{"formula": "YSc2Zn", "sg": "P4mm", "case": "neutral H interstitial, 32-atom cell", "xc": "PBEsol", "near-Fermi-level density of states (DOS, window half-width ≈ 0.4 eV) [states/eV per atom]": 1.287}
{"formula": "HfNbRh6", "sg": "P-6m2", "xc": "r²SCAN", "near-Fermi-level density of states (DOS, window half-width ≈ 0.4 eV) [states/eV per atom]": 0.787}
{"formula": "Fe2Ta5Ti", "sg": "P-4m2", "xc": "HISS", "near-Fermi-level density of states (DOS, window half-width ≈ 0.4 eV) [states/eV per atom]": 0.580}
{"formula": "AlCaSiZn2", "sg": "I-4m2", "case": "neutral Zn-on-Al antisite defect, 25-atom cell", "xc": "HSE06", "near-Fermi-level density of states (DOS, window half-width ≈ 0.4 eV) [states/eV per atom]": 0.189}
{"formula": "VW2B2", "sg": "P4/mbm", "case": "Sn substituting for V, 1 in 6", "xc": "optB88-vdW", "near-Fermi-level density of states (DOS, window half-width ≈ 0.4 eV) [states/eV per atom]": 0.444}
{"formula": "La8NP3S3", "sg": "R-3m", "case": "substitutional Se impurity at the S site, 1 in 6", "xc": "HISS", "near-Fermi-level density of states (DOS, window half-width ≈ 0.4 eV) [states/eV per atom]": 0.508}
{"formula": "rock-salt HfN", "sg": "Fm-3m", "xc": "r2SCAN-L", "near-Fermi-level density of states (DOS, window half-width ≈ 0.4 eV) [states/eV per atom]": 0.290}
{"formula": "SnGe9", "sg": "I-4m2", "case": "Si substituting for Sn, 1 in 5", "xc": "LDA", "near-Fermi-level density of states (DOS, window half-width ≈ 0.4 eV) [states/eV per atom]": 0.034}